Simulation summary

Th(SO4)F2 [C2/c], shells: F 2p O 2p; PBE-1/2 on F 2p and O 2p; excess of the least direct gap over the band gap in PBE-1/2 on F 2p and O 2p: 0.06 eV